With r2SCAN, we obtain for O₄SnW [P2₁3] a self-trapping energy E_ST of a hole of 0.94 eV and a position of the hole polaron level relative to the valence band edge of 2.56 eV.
Calculations on H2SiCO [P4/m] with r2SCAN+rVV10 (remark: no self-trapped carrier was found) yield a self-trapping energy E_ST of a hole of 0.00 eV.